First-principles data

Crystal; Symmetry; Functional; Volume [Å³ per atom]
tetragonal CsBe4Sb3; P4/mmm, No. 123; MACE-MPA-0 (machine-learned potential); 23
rhombohedral Mg2YAsO6; R3, No. 146; LDA; 11